(100) Pt3Pd2 surface in C2/m, t_film = 8.0 Å
functional: GGA-PBEsol
mean nearest-neighbour distance: 2.670 Å
separation of the film's two opposite outermost atomic planes: 6.926 Å
minimum atomic pair distance r_min: 2.648 Å

(010) NbWGe2Si2 surface in Amm2, t_film = 4.7 Å
functional: GGA-PBE
mean nearest-neighbour distance: 2.587 Å
separation of the film's two opposite outermost atomic planes: 3.178 Å
minimum atomic pair distance r_min: 2.527 Å

SnSe2 (tin diselenide) in Fd-3m, (001)-oriented surface, t_film = 11.1 Å
functional: GGA-PBE
mean nearest-neighbour distance: 2.694 Å
separation of the film's two opposite outermost atomic planes: 8.779 Å
minimum atomic pair distance r_min: 2.638 Å

(100) In2GaSb3 surface in I-4m2, t_film = 4.6 Å
functional: GGA-PBE
mean nearest-neighbour distance: 2.751 Å
separation of the film's two opposite outermost atomic planes: 3.289 Å
minimum atomic pair distance r_min: 2.651 Å

(110) LaSO surface in Cmce, t_film = 5.4 Å
functional: r²SCAN
mean nearest-neighbour distance: 2.155 Å
separation of the film's two opposite outermost atomic planes: 4.507 Å
minimum atomic pair distance r_min: 2.110 Å

(010) Cd3HgTe4 surface in Cm, t_film = 9.2 Å
functional: GGA-PBEsol
mean nearest-neighbour distance: 2.768 Å
separation of the film's two opposite outermost atomic planes: 7.340 Å
minimum atomic pair distance r_min: 2.749 Å

MnMoO4 (manganese molybdate) in P2/c, (001)-oriented surface, t_film = 9.5 Å
functional: DFT-LDA
remark: not the ground state
mean nearest-neighbour distance: 1.847 Å
separation of the film's two opposite outermost atomic planes: 8.653 Å
minimum atomic pair distance r_min: 1.798 Å

CoSi (cobalt monosilicide), thin film exposing the (001) face, around 9 angstroms thick, outermost cobalt swapped out for iron
functional: GGA-PBEsol
mean nearest-neighbour distance: 2.287 Å
geometric thickness (center to center of the outermost atoms): 7.339 Å
substituent–host nearest-neighbor distance in the film: 2.283 Å

Co2Cu2Al in Imm2, (110) surface, 8.3 Å film
functional: GGA-PBEsol
mean nearest-neighbour distance: 2.423 Å
separation of the film's two opposite outermost atomic planes: 6.657 Å
minimum atomic pair distance r_min: 2.342 Å

FeCo2Pt in Pmmm, (110) surface, 8.4 Å film
functional: GGA-PBEsol
mean nearest-neighbour distance: 2.456 Å
separation of the film's two opposite outermost atomic planes: 6.364 Å
minimum atomic pair distance r_min: 2.389 Å

wurtzite ZnO in P63mc, (11-20) surface, 8.2 Å film
functional: GGA-PBE
mean nearest-neighbour distance: 1.947 Å
separation of the film's two opposite outermost atomic planes: 6.591 Å
minimum atomic pair distance r_min: 1.886 Å

Li3PS4 (lithium thiophosphate) in I-42m, (100)-oriented surface, t_film = 8.4 Å
functional: GGA-PBE
mean nearest-neighbour distance: 2.171 Å
separation of the film's two opposite outermost atomic planes: 8.197 Å
minimum atomic pair distance r_min: 2.024 Å

TiVO4 in Cmmm, (100) surface, 13.0 Å film
functional: GGA-PBE
mean nearest-neighbour distance: 1.845 Å
separation of the film's two opposite outermost atomic planes: 12.79 Å
minimum atomic pair distance r_min: 1.748 Å

(010) TiVCo2Si2 surface in P21/m, t_film = 7.2 Å
functional: DFT-LDA
mean nearest-neighbour distance: 2.273 Å
separation of the film's two opposite outermost atomic planes: 5.747 Å
minimum atomic pair distance r_min: 2.184 Å

(010) Zr2NbCN2 surface in Imm2, t_film = 9.0 Å
functional: r²SCAN
mean nearest-neighbour distance: 2.179 Å
separation of the film's two opposite outermost atomic planes: 6.941 Å
minimum atomic pair distance r_min: 2.058 Å

(10-11) hcp zinc surface in P63/mmc, t_film = 8.3 Å
functional: GGA-PBE
mean nearest-neighbour distance: 2.622 Å
separation of the film's two opposite outermost atomic planes: 7.027 Å
minimum atomic pair distance r_min: 2.620 Å

Ti2NbN3 in C2/m, (100) surface, 12.9 Å film
functional: GGA-PBE
mean nearest-neighbour distance: 2.072 Å
separation of the film's two opposite outermost atomic planes: 10.91 Å
minimum atomic pair distance r_min: 1.970 Å

(010) Pb2SnS3 surface in P21/m, t_film = 4.2 Å
functional: GGA-PBE
mean nearest-neighbour distance: 2.680 Å
separation of the film's two opposite outermost atomic planes: 2.085 Å
minimum atomic pair distance r_min: 2.623 Å

(100) PtNiSi2 surface in Pmn21, t_film = 7.0 Å
functional: GGA-PBE
mean nearest-neighbour distance: 2.322 Å
separation of the film's two opposite outermost atomic planes: 5.288 Å
minimum atomic pair distance r_min: 2.247 Å

InS in P63/mmc, sheet, 1 layer
functional: PBE+D3(BJ)
mean nearest-neighbour distance: 2.538 Å
geometric thickness (center to center of the outermost atoms): 5.197 Å
a: 3.876 Å

Ti4CoAlN2 in P-6m2, (11-20) surface, 4.4 Å film
functional: GGA-PBEsol
mean nearest-neighbour distance: 2.114 Å
separation of the film's two opposite outermost atomic planes: 2.892 Å
minimum atomic pair distance r_min: 1.922 Å

PdSeS in P21/c, (010) surface, 8.6 Å film
functional: GGA-PBEsol
mean nearest-neighbour distance: 2.262 Å
separation of the film's two opposite outermost atomic planes: 7.722 Å
minimum atomic pair distance r_min: 2.067 Å

(001) Pd2Ni3 surface in Immm, t_film = 13.3 Å
functional: GGA-PBEsol
mean nearest-neighbour distance: 2.461 Å
separation of the film's two opposite outermost atomic planes: 11.65 Å
minimum atomic pair distance r_min: 2.389 Å

(11-20) InAlN2 surface in P3m1, t_film = 8.3 Å
functional: GGA-PBEsol
mean nearest-neighbour distance: 1.947 Å
separation of the film's two opposite outermost atomic planes: 7.290 Å
minimum atomic pair distance r_min: 1.779 Å